Compound & Space group & System & Functional & Remark & Result \\
\hline
amorphous In-Ga-Zn oxide (In:Ga:Zn = 1:3:6) & - & Zn atom (neighbours O at 1.90, 1.90 and 2.00 Å; H at 1.63 Å; nearest metal Zn at 2.82 Å; 1.63 Å from the defect) at interstitial H (charge -1; as H on metal; nearest metals Zn at 1.6 Å, Zn at 1.7 Å, Zn at 2.8 Å, Zn at 2.8 Å and Ga at 2.9 Å) & HSE06 ΔSCF on r2SCAN geometries & not checked against measurements; a learned potential made the glass; usually not the lowest form at this charge; includes a lasting rearrangement of the glass; without the cell's charged background, about 0.2 eV higher per unit of positive charge & core-electron binding energy shift ΔCEBE of Zn 2p from the Zn mean in the defect-free film -0.33 eV \\
Nb (columbium) & #229 & in shear on (112) along [11-1], other stresses relaxed & DFT-PBEsol & the same calculation in r2SCAN missed its lab check; in r2SCAN an instability sets in before the peak & ideal shear strength τ$_{max}$ (first peak of true stress vs. strain) 15.1 GPa \\